Simulation summary

Crystal; Space group; Method; Worst-axis resistivity scaling figure of merit ρ0 × λ [×10⁻¹⁶ Ω m²]
monoclinic Sr6AgIn3; P2_1/m; r2SCAN; 134
rhombohedral Hf6InN; R-3; r2SCAN; 22.1
orthorhombic Ho2ReB6; Pbam; r2SCAN; 115
monoclinic CaLa5Se6; C2/m; r²SCAN+rVV10; 22.8